Simulation summary

* Cd5ZnS6 (Pm), neutral vacant sulfur site (site 2 of 6), supercell size: 24 atoms: DFT (r2SCAN) computed widest gap near the Fermi level 1.877 eV, computed gap between filled and empty levels 1.877 eV
* YSc2Al6 (P6/mmm): DFT (PBEsol) volume 18.9 Å³/atom